Within transition-state theory on optB88-vdW//r2SCAN+rVV10, Hf(NO3)4 adsorbed on a full inhibitor layer of butanethiol (bound by BuSH → C4H9S* + ½ H2; 6.1 per nm²) on W(110) (clean surface) (simulation cell cross-section 1.48 nm²) (remark: not checked against measurements; the adsorbed precursor is ionized, so this holds only at about one per cell; with estimated vibrations) is found to have a Arrhenius activation energy of molecular desorption (250 °C) of 0.93 eV, a log10 of the rate constant of molecular desorption in s⁻¹ (150 °C) of 6.5, a log10 of the rate constant of molecular desorption in s⁻¹ (250 °C) of 8.7 and a log10 of the rate constant of molecular desorption in s⁻¹ (350 °C) of 10.1. Tetrakis(ethylmethylamido)hafnium adsorbed on SiO₂(101) (α-cristobalite, 4.9 single SiOH/nm²) (simulation cell cross-section 1.63 nm²) was studied in transition-state theory on r2SCAN+rVV10 (remark: not checked against measurements), where its Arrhenius activation energy of molecular desorption (250 °C) equals 1.08 eV, its log10 of the prefactor of molecular desorption in s⁻¹ (250 °C) equals 20.1, its log10 of the rate constant of molecular desorption in s⁻¹ (150 °C) equals 7.2, its log10 of the rate constant of molecular desorption in s⁻¹ (250 °C) equals 9.7, its log10 of the rate constant of molecular desorption in s⁻¹ (350 °C) equals 11.4 and its log10 of the rate constant of molecular desorption in s⁻¹ (450 °C) equals 12.6. RuO4 adsorbed on a full inhibitor layer of methanethiol (bound by MeSH → CH3S* + ½ H2; 6.2 per nm²) on clean TiN(100) (simulation cell cross-section 1.78 nm²) was studied in transition-state theory on optB88-vdW//r2SCAN+rVV10 (remark: not checked against measurements; with estimated vibrations), where its Arrhenius activation energy of molecular desorption (250 °C) equals 1.76 eV, its log10 of the rate constant of molecular desorption in s⁻¹ (150 °C) equals -3.2, its log10 of the rate constant of molecular desorption in s⁻¹ (250 °C) equals 0.8 and its log10 of the rate constant of molecular desorption in s⁻¹ (350 °C) equals 3.6. RuO4 adsorbed on a full inhibitor layer of octylphosphonic acid (bound by OctPO3H2 → PC8H18O3* + ½ H2; 5.7 per nm²), less one molecule per cell, on Ru(0001) (clean surface) (simulation cell cross-section 1.57 nm²) was studied in transition-state theory on r2SCAN+rVV10 (remark: not checked against measurements; the adsorbed precursor is ionized, so this holds only at about one per cell; the reference layer relaxed to a lower form; with estimated vibrations), where its Arrhenius activation energy of molecular desorption (250 °C) equals 1.30 eV, its log10 of the prefactor of molecular desorption in s⁻¹ (250 °C) equals 15.4, its log10 of the rate constant of molecular desorption in s⁻¹ (150 °C) equals -0.1, its log10 of the rate constant of molecular desorption in s⁻¹ (250 °C) equals 2.9 and its log10 of the rate constant of molecular desorption in s⁻¹ (350 °C) equals 4.9. Tricarbonyl(trimethylenemethane)ruthenium adsorbed on clean a-HfO₂ surface (simulation cell cross-section 1.19 nm²) was studied in transition-state theory on optB88-vdW//r2SCAN+rVV10 (remark: not checked against measurements; one patch of a glass that a learned potential made; the adsorbed molecule has a nearly broken bond), where its Arrhenius activation energy of molecular desorption (250 °C) equals 1.05 eV, its log10 of the rate constant of molecular desorption in s⁻¹ (150 °C) equals 6.0, its log10 of the rate constant of molecular desorption in s⁻¹ (250 °C) equals 8.4, its log10 of the rate constant of molecular desorption in s⁻¹ (350 °C) equals 10.0 and its log10 of the rate constant of molecular desorption in s⁻¹ (450 °C) equals 11.2. MoO2Br2 adsorbed on disordered RuO₂ layer on Ru(0001), with 3.8 OH per nm² (a model of ruthenium's native oxide) (simulation cell cross-section 1.57 nm²) was studied in transition-state theory on optB88-vdW//r2SCAN+rVV10 (remark: not checked against measurements; includes a change of the surface's moments; its electronic state is in doubt; one patch of a glass that a learned potential made; the adsorbed molecule has a nearly broken bond), where its Arrhenius activation energy of molecular desorption (250 °C) equals 1.87 eV, its log10 of the rate constant of molecular desorption in s⁻¹ (150 °C) equals -3.6, its log10 of the rate constant of molecular desorption in s⁻¹ (250 °C) equals 0.7, its log10 of the rate constant of molecular desorption in s⁻¹ (350 °C) equals 3.6 and its log10 of the rate constant of molecular desorption in s⁻¹ (450 °C) equals 5.6. MoO2Cl2 adsorbed on a full inhibitor layer of pyridine (bound by pyridine → C5H4N* + H*; 2.0 per nm²), less one molecule per cell, on amorphous MoO3 with 4.1 OH per nm² (a model of molybdenum's native oxide) (1.46 nm² cell) was studied in transition-state theory on optB88-vdW//r2SCAN+rVV10 (remark: not checked against measurements; a better pose may have been missed; its electronic state is in doubt; one patch of a glass that a learned potential made; with estimated vibrations), where its Arrhenius activation energy of molecular desorption (400 °C) equals 1.15 eV, its log10 of the rate constant of molecular desorption in s⁻¹ (250 °C) equals 7.0, its log10 of the rate constant of molecular desorption in s⁻¹ (400 °C) equals 9.5 and its log10 of the rate constant of molecular desorption in s⁻¹ (550 °C) equals 11.0.